DFT results

r2SCAN meta-GGA run on Y4SnWS2 [P2/m] finished: mean W-site bond distance (CN = 6) = 3.049 Å
r²SCAN+D3(BJ) run on W2ReSSe5 [Cm] finished: mean W-site bond distance (CN = 6) = 2.512 Å
r²SCAN+rVV10 run on W4S2Te3Se3 [Pm] finished: mean W-site bond distance (CN = 6) = 2.575 Å
r²SCAN+D3(BJ) run on Nb2WSe6 [C2/m] finished: mean W-site bond distance (CN = 6) = 2.596 Å
rev-vdW-DF2 run on WPt2S3Se3 [Cm] finished: mean W-site bond distance (CN = 6) = 2.490 Å
rev-vdW-DF2 run on WSn3S3Se5 [Pm] finished: mean W-site bond distance (CN = 6) = 2.489 Å
r²SCAN+rVV10 run on SnWSe4 [C2/m] finished: mean W-site bond distance (CN = 6) = 2.548 Å
rev-vdW-DF2 run on WF5 [C2/m] finished: mean W-site bond distance (CN = 6) = 1.927 Å
r²SCAN+D3(BJ) run on W2ReS3Se3 [Cm] finished: mean W-site bond distance (CN = 6) = 2.458 Å
r2SCAN meta-GGA run on Sc3WN4 [P2/c] finished: mean W-site bond distance (CN = 6) = 2.202 Å